{"compound": "clean (100) surface of TiN", "system": "reaction [C4H7O]* + MoCl5 → Cl* + [C4H7O]MoCl4* at a full inhibitor layer of butanal (bound by butanal → C4H7O* + ½ H2; 5.6 per nm²), 1.78 nm² cell, gas at 10 Pa", "method": "transition-state theory on rev-vdW-DF2//r2SCAN+rVV10", "remark": "not checked against measurements; each molecule is taken to wait as the bound ion; from a constrained structure, not a true saddle; other bonds change too; the top may be a constrained point on the way into the layer; with estimated vibrations", "log10(k_rev/s⁻¹) at 400 °C": -5.4}
{"compound": "bare (111) face of platinum", "system": "reaction Hf(NMe2)4 → C8H23HfN4* + H* (by C-H scission; Hf(NMe2)4 = tetrakis(dimethylamido)hafnium) at a full inhibitor layer of 3-hexyne (bound by hexyne → C6H9* + ½ H2; 3.0 per nm²), 1.67 nm² cell, gas at 10 Pa", "method": "transition-state theory on optB88-vdW//r2SCAN+rVV10", "remark": "not checked against measurements; a product has no bond to the surface, and might desorb; with estimated vibrations", "log10(k_rev/s⁻¹) at 250 °C": 9.2}
{"compound": "amorphous HfO₂ film surface with an areal OH density of 6.7/nm²", "system": "reaction Zr(NMe2)4 → ZrC8H24N4(H)* (in which the surface's O-H bond parts, with what it took from the surface in brackets; Zr(NMe2)4 = tetrakis(dimethylamido)zirconium), 1.19 nm² cell, gas at 10 Pa", "method": "transition-state theory on rev-vdW-DF2//r2SCAN+rVV10", "remark": "this method missed its lab check on sticking probabilities; from a constrained structure, not a true saddle; one patch of a glass that a learned potential made; with estimated vibrations", "log10(k_rev/s⁻¹) at 250 °C": 6.8, "log10 of the forward rate per site in s⁻¹ at 250 °C, ignoring the reverse reaction": 4.1}
{"compound": "bare (0001) face of ruthenium", "system": "reaction RuO4 → RuO3* + O* at a full inhibitor layer of thiophene (bound by thiophene → C4H4S*; 2.5 per nm²), 1.57 nm² cell, gas at 10 Pa", "method": "transition-state theory on optB88-vdW//r2SCAN+rVV10", "remark": "not checked against measurements; an unconfirmed saddle; other bonds change too; with estimated vibrations", "log10(k_rev/s⁻¹) at 250 °C": 5.1}
{"compound": "bare W(110)", "system": "reaction MoCl5 → MoCl4* + Cl* at a full inhibitor layer of 1,3-diisopropylimidazol-2-ylidene (bound by IiPr → C9H15N2* + ½ H2; 1.3 per nm²), less one molecule per cell,, 1.48 nm² cell, gas at 10 Pa", "method": "transition-state theory on optB88-vdW//r2SCAN+rVV10", "remark": "not checked against measurements; from a constrained structure, not a true saddle; with estimated vibrations", "log10(k_rev/s⁻¹) at 400 °C": 11.2, "lg of the reactive collision probability at the surface at 400 °C": 0.0}
{"compound": "methylated amorphous SiO2 (a model of SiOCH), with 2.8 Si-CH3 and 1.4 OH per nm²", "system": "reaction O-H* + Al(iBu)3 → O-Al(iBu)2* + isobutane (Al(iBu)3 = triisobutylaluminium), 1.45 nm² cell, gas at 10 Pa", "method": "transition-state theory on r2SCAN+rVV10", "remark": "this method missed its lab check on sticking probabilities; one patch of a glass that a learned potential made; the slab may have a lower form", "log10(k_rev/s⁻¹) at 250 °C": -3.8, "lg of the reactive collision probability at the surface at 250 °C": 0.0}
{"compound": "amorphous Al2O3 with 7.2 OH per nm²", "system": "reaction O-[C3H9Si]* + Mo(NtBu)2(NMe2)2 → O-Mo(NtBu)2(NMe2)* + [C3H9Si]NMe2 (Mo(NtBu)2(NMe2)2 = bis(tert-butylimido)bis(dimethylamido)molybdenum) at a full inhibitor layer of (dimethylamino)trimethylsilane (bound by SiMe3(NMe2) + H* → SiC3H9* + C2H7N; 2.7 per nm²), 1.11 nm² cell, gas at 10 Pa", "method": "transition-state theory on optB88-vdW//r2SCAN+rVV10", "remark": "not checked against measurements; one patch of a glass that a learned potential made; the slab has a lower form; with estimated vibrations", "log10(k_rev/s⁻¹) at 250 °C": 4.2, "lg of the reactive collision probability at the surface at 250 °C": -20.7}
{"compound": "amorphous-like RuO₂ layer on Ru(0001) with 3.8 surface OH per nm² (modelling Ru's native oxide)", "system": "reaction O-H* + SiMe2(NMe2)2 → O-SiMe2(NMe2)* + HNMe2 (SiMe2(NMe2)2 = bis(dimethylamino)dimethylsilane), 1.57 nm² cell, gas at 10 Pa", "method": "transition-state theory on optB88-vdW//r2SCAN+rVV10", "remark": "r2SCAN+rVV10 missed its lab check on sticking probabilities; a higher saddle may lie on the way; its electronic state is in doubt; one patch of a glass that a learned potential made; with estimated vibrations", "log10(k_rev/s⁻¹) at 250 °C": 11.7, "lg of the reactive collision probability at the surface at 250 °C": 0.0}
{"compound": "bare (110) face of molybdenum", "system": "reaction GaCl3 → GaCl2* + Cl* at a full inhibitor layer of butanethiol (bound by BuSH → C4H9S* + ½ H2; 5.9 per nm²), less one molecule per cell,, 1.54 nm² cell, gas at 10 Pa", "method": "transition-state theory on optB88-vdW//r2SCAN+rVV10", "remark": "not checked against measurements; from a constrained structure, not a true saddle; other bonds change too; the inhibitors move aside, over an unknown barrier; the top may be a constrained point on the way into the layer; with estimated vibrations", "log10(k_rev/s⁻¹) at 250 °C": -5.5}
{"compound": "amorphous Si₃N₄ surface with 4.3 NH₂ nm⁻² and 4.3 NH nm⁻²", "system": "reaction N-H* + Zr(NMe2)4 → N-Zr(NMe2)3* + HNMe2 (Zr(NMe2)4 = tetrakis(dimethylamido)zirconium), 1.16 nm² cell, gas at 10 Pa", "method": "transition-state theory on rev-vdW-DF2//r2SCAN+rVV10", "remark": "this method missed its lab check on sticking probabilities; crowded by its periodic images; includes a surface proton's move; its edge-sharing tetrahedra may be unusually reactive; one patch of a glass that a learned potential made; the slab has a lower form", "log10(k_rev/s⁻¹) at 250 °C": 12.8}
{"compound": "bare Cu(111)", "system": "reaction C4H4N* + H2O → pyrrole + OH* at a full inhibitor layer of pyrrole (bound by pyrrole → C4H4N* + ½ H2; 4.0 per nm²), 1.48 nm² cell, gas at 10 Pa", "method": "transition-state theory on r2SCAN+rVV10", "remark": "this method missed its lab check on layers' densities and losses", "log10(k_rev/s⁻¹) at 250 °C": 12.0, "lg of the reactive collision probability at the surface at 250 °C": -4.8}
{"compound": "a-WO₃ surface (4.1 OH nm⁻²) representing the native oxide of tungsten", "system": "reaction O-H* + HfCl4 → O-HfCl3* + HCl at a full inhibitor layer of acetic acid (bound by AcOH + OH* → C2H3O2* + H2O; 3.4 per nm²), less one molecule per cell,, 1.46 nm² cell, gas at 10 Pa", "method": "transition-state theory on optB88-vdW//r2SCAN+rVV10", "remark": "not checked against measurements; one patch of a glass that a learned potential made; with estimated vibrations", "log10(k_rev/s⁻¹) at 250 °C": 12.5, "lg of the reactive collision probability at the surface at 250 °C": -0.1}
{"compound": "amorphous TiO₂ film surface with an areal OH density of 4.1/nm²", "system": "reaction O-H* + Hf(NMe2)4 → O-Hf(NMe2)3* + HNMe2 (Hf(NMe2)4 = tetrakis(dimethylamido)hafnium) at a full inhibitor layer of acetic acid (bound by AcOH + OH* → C2H3O2* + H2O; 4.1 per nm²), less one molecule per cell,, 1.46 nm² cell, gas at 10 Pa", "method": "transition-state theory on HSE06-D3(BJ)//r2SCAN+rVV10", "remark": "not checked against measurements; from a constrained structure, not a true saddle; one patch of a glass that a learned potential made; with estimated vibrations", "log10(k_rev/s⁻¹) at 250 °C": 2.5, "lg of the reactive collision probability at the surface at 250 °C": 0.0}